Calculated properties

We ran r2SCAN+rVV10 on Sr3I5Br (P2/m, #10) and found that its Bader volume averaged over Sr sites is 20.6 Å3, its Bader volume averaged over I sites is 58.2 Å3 and its Bader volume averaged over Br sites is 44.2 Å3.
We ran DFT (r2SCAN) on Rb2Pt(IO3)6 (R-3) and found that its second-order elastic constant C15 is 3.4 GPa.
We ran DFT (r2SCAN) on La2Pd2SnP (P-6m2) and found that its Im ε_inter at ħω = 3 eV is 10 and its Im ε_inter at ħω = 5 eV is 8.0.
We ran r2SCAN+rVV10 on C7H5Cl2O2Re (P21/m, #11) and found that its electron density-of-states effective mass is 1.8 m_0, its CB effective density of states at 300 K is 6.2e+19 per cm³, its CB1–CB2 separation is 0.11 eV, its effective hole mass is 5.0 m_0, its m*_DOS,h is 9.4 m_0 and its effective valence band density of states (300 K) is 7.2e+20 per cm³.
When the Hf-Cr-Pd compound Hf2CrPd9 (P4/mmm, #123) is calculated with DFT (r2SCAN), the Hf 5d orbital occupancy per atom is 2.7, the occupied Hf 5d band center relative to the Fermi level is -3.29 eV, the Cr 3d orbital occupancy per atom is 4.8, the occupied Cr 3d band center relative to the Fermi level is -1.51 eV, the Pd 4d orbital occupancy per atom is 9.3 and the occupied Pd 4d band center relative to the Fermi level is -3.04 eV.
When KMo2O2Cl6 (C2/m, #12) is calculated with DFT (r2SCAN), the average spin moment per Mo atom including induced moments is 1.48 μB.
We ran r2SCAN+rVV10 on the palladium iridium telluride PdIrTe6 (R-3, #148) and found that its ε1 at 633 nm is -8.6 and its imaginary dielectric function ε2(633 nm) is 30.
When the cesium zinc plutonium chloride CsZnPuCl6 (P312, #149) is calculated with r2SCAN+rVV10 shifted to the HSE06 gap, the direct-transition absorption onset at α = 1 × 10⁴ cm⁻¹ is 5.45 eV, the computed absorption threshold measured from the band-gap energy is 1.84 eV, the direct-transition absorption onset at α = 10 × 10⁴ cm⁻¹ is 6.18 eV, the direct-transition absorption coefficient α(589 nm) is 0.00 per μm and the ideal solar conversion efficiency of a 0.5 micron thick PV cell without phonon-assisted absorption is 0.1 %.
We ran DFT (r2SCAN) on the Sr-Zn-Al compound Sr3Zn4Al2 (C2/m, #12) and found that its shear elastic modulus is 21.1 GPa, its elastic modulus (E) is 53.5 GPa, its negative ratio of transverse to axial strain is 0.27, its ρ_calc is 4.27 g/cm³, its bulk modulus of elasticity is 37.7 GPa and its universal anisotropy is 0.75.
We ran DFT (r2SCAN) on Li4(BH4)(NH2)3 (I213) and found that its B 2p orbital occupancy per atom is 2.9, its boron 2p band centre (filled states only, valence band top at zero) is -2.78 eV, its N 2p orbital occupancy per atom is 4.6, its nitrogen 2p band centre (filled states only, valence band top at zero) is -2.37 eV, its H 1s orbital occupancy per atom is 0.7 and its hydrogen 1s band centre (filled states only, valence band top at zero) is -4.41 eV.
We ran r2SCAN+rVV10 on Tl2SnAs2S6 (P-3, #147) and found that its compression modulus is 37 GPa.
We ran DFT (r2SCAN) on the La-Y-Ni-Cu compound LaYNiCu (Amm2, #38) (remark: metallic, and in good metals electrons carry most of the heat) and found that its electronic thermal conductivity from the Wiedemann–Franz law at 300 K is 13 W/(m·K), its B/G is 3.67, its longitudinal wave speed cL is 3.56 km s⁻¹, its shear wave velocity is 1.59 km s⁻¹, its Debye velocity is 1.80 km s⁻¹, its θ_Debye is 190 K and its minimum phonon thermal conductivity is 0.47 W/(m·K).
We ran r2SCAN+rVV10 shifted to the HSE06 gap on Na3ScSb2Se6 (C2/m, #12) and found that its computed absorption threshold measured from the band-gap energy is 0.44 eV, its direct-transition absorption onset at α = 10 × 10⁴ cm⁻¹ is 2.21 eV, its direct-transition absorption coefficient α(589 nm) is 0.097 per μm and its ideal solar conversion efficiency of a 0.5 micron thick PV cell without phonon-assisted absorption is 15.2 %.
We ran r2SCAN+rVV10 on Tl2BeGeTe4 (I-42m, #121) and found that its electron density-of-states effective mass is 0.87 m_0, its CB effective density of states at 300 K is 2.1e+19 per cm³, its CB1–CB2 separation is 0.63 eV, its effective hole mass is 0.54 m_0, its m*_DOS,h is 1.2 m_0 and its effective valence band density of states (300 K) is 3.4e+19 per cm³.
When Fr2NbSCl5 (I4mm, #107) is calculated with r2SCAN+rVV10, the electric field gradient (EFG) Vzz at sulfur nuclei is -6.86 ×10²¹ V/m², the (Vxx − Vyy)/Vzz at the S site is 0.00, the magnitude of e²qQ/h at the S site is 11.5 MHz and the highest ν_NQR(S) is 5.75 MHz.
When the cerium plutonium hydride CePuH4 (P4/mmm, #123) is calculated with DFT (r2SCAN), the intraband plasma frequency is 0.74 eV, the root-mean-square Fermi velocity is 1.40 ×10⁵ m/s, the ρ0λ product is 163 ×10⁻¹⁶ Ω m², the minimum plasma energy ħω_p is 0.70 eV, the ħω_p (max) is 0.76 eV and the ρ0λ along the best axis is 160 ×10⁻¹⁶ Ω m².